Calculated properties

| compound | symmetry | functional | result |
|---|---|---|---|
| orthorhombic Sr3IrZn | Pmmn, no. 59 | r²SCAN | density of states at the Fermi energy including spin-orbit interaction 0.60 per eV per atom |
| RbCoVCl6 | C2 | HSE06 | largest unsigned sphere-projected magnetic moment among cobalt sites 2.68 μ_B; largest unsigned sphere-projected magnetic moment among vanadium sites 1.75 μ_B |